Computed values

* orthorhombic MgAg2 (Cmcm, orthorhombic), (001) surface, 7.1 Å film: r2SCAN meta-GGA density of states within about 0.2 eV of the Fermi energy 0.349 states/eV per atom
* 4H-metallic silver (P63/mmc, hexagonal): GGA-PBEsol density of states within about 0.2 eV of the Fermi energy 0.264 states/eV per atom, mean Fermi speed 13.94 10⁵ m/s
* orthorhombic ordered Zr0.5Ti0.5Si (Pmn21, orthorhombic), (100) surface, 3.7 Å film: DFT-LDA density of states within about 0.2 eV of the Fermi energy 0.761 states/eV per atom
* Zr2N (P42/mnm), (001) surface, 4.9 Å film: rev-vdW-DF2 density of states within about 0.2 eV of the Fermi energy 0.960 states/eV per atom
* cobalt metal, film, in (111) orientation,, about 8 Å thick, with Ni for the outermost Co: DFT-LDA density of states within about 0.2 eV of the Fermi energy 1.451 states/eV per atom, spin polarization near E_F -76.23 %, largest atomic spin magnetic moment 1.666 μB
* NiAs-type PtSn, (11-20) surface, 8.2 Å film: DFT-LDA density of states within about 0.2 eV of the Fermi energy 0.605 states/eV per atom
* Y2BiO2 (I4/mmm), (100) surface, 3.9 Å film: r2SCAN meta-GGA (remark: doubtful) density of states within about 0.2 eV of the Fermi energy 0.379 states/eV per atom
* cobalt monophosphide, film, in (100) orientation,, about 8 Å thick: DFT-LDA density of states within about 0.2 eV of the Fermi energy 0.673 states/eV per atom
* tetragonal HfPdBi (I4mm, tetragonal): r2SCAN+SOC density of states within about 0.2 eV of the Fermi energy 0.468 states/eV per atom, mean Fermi speed 5.239 10⁵ m/s
* trigonal TaMo3N4 (P-3m1, trigonal), (10-10) surface, 4.9 Å film: WC density of states within about 0.2 eV of the Fermi energy 0.464 states/eV per atom
* hexagonal tantalum(III) nitride (P63/mmc, hexagonal), (10-10) surface, 10.1 Å film: GGA-PBE density of states within about 0.2 eV of the Fermi energy 0.300 states/eV per atom
* orthorhombic Ni2GaSb (Pmn21, orthorhombic), (100) surface, 3.7 Å film: GGA-PBE density of states within about 0.2 eV of the Fermi energy 0.783 states/eV per atom
* monoclinic RhPd2 (C2/m, monoclinic), (100) surface, 13.5 Å film: GGA-PBE density of states within about 0.2 eV of the Fermi energy 2.311 states/eV per atom
* columbium, (110) surface, 7.0 Å film: GGA-PBE density of states within about 0.2 eV of the Fermi energy 1.393 states/eV per atom
* MoGe2 (Pnma), (100) surface, 9.5 Å film: GGA-PBE density of states within about 0.2 eV of the Fermi energy 0.573 states/eV per atom
* hexagonal Ni4InSb (P-6m2, hexagonal): GGA-PBE density of states within about 0.2 eV of the Fermi energy 0.612 states/eV per atom
* tetragonal ordered W0.5Mo0.5Si2 (P4/mmm, tetragonal), (110) surface, 9.0 Å film: GGA-PBEsol density of states within about 0.2 eV of the Fermi energy 0.452 states/eV per atom
* orthorhombic PdNiGe2 (Pmn21, orthorhombic): GGA-PBE density of states within about 0.2 eV of the Fermi energy 0.331 states/eV per atom
* tetragonal NbNiSi (P42/mmc, tetragonal): AM05 density of states within about 0.2 eV of the Fermi energy 1.040 states/eV per atom
* tetragonal PdNiSi2 (P4mm, tetragonal), (110) surface, 9.1 Å film: GGA-PBE density of states within about 0.2 eV of the Fermi energy 0.261 states/eV per atom
* vulcanite (cupric telluride), two-dimensional structure, 2 layers: r2SCAN+D4 density of states within about 0.2 eV of the Fermi energy 0.337 states/eV per atom
* cubic dicesium hexachloroiridate (Fm-3m, cubic), (111) surface, 11.7 Å film: GGA-PBE density of states within about 0.2 eV of the Fermi energy 0.768 states/eV per atom, spin polarization near E_F -87.04 %, largest atomic spin magnetic moment 0.559 μB
* rhombohedral elemental bismuth (R-3m, rhombohedral): DFT-LDA (remark: doubtful) density of states within about 0.2 eV of the Fermi energy 0.045 states/eV per atom
* tetragonal TaVC2 (P4/mmm, tetragonal): GGA-PBEsol density of states within about 0.2 eV of the Fermi energy 0.496 states/eV per atom, mean Fermi speed 5.258 10⁵ m/s